Calculated properties

[EAM (force field)] NiCuAl (P3m1) (remark: doubtful: it relaxed to a cell whose proportions differ from the given one's by over 8%; without LO-TO splitting): highest zone-center phonon = 250 cm⁻¹
[DFT-PBEsol] tetragonal copper indium telluride (I-42d), at 6 gigapascals (remark: without LO-TO splitting): highest zone-center phonon = 224 cm⁻¹